{"formula": "(101) surface of α-cristobalite SiO2 with 4.9 Q³ silanols/nm²", "case": "band of the O-H stretch of weakly hydrogen-bonded OH bonded to Si (one mode per cell) at the reacting site after the step O-H* + Hf(MeCp)2Me(OMe) → O-Hf(MeCp)2Me* + MeOH, supercell cross-section 1.6 nm²", "xc": "rev-vdW-DF2", "remark": "the product may have lower forms", "mean length of the stretching bonds [Å]": 0.977}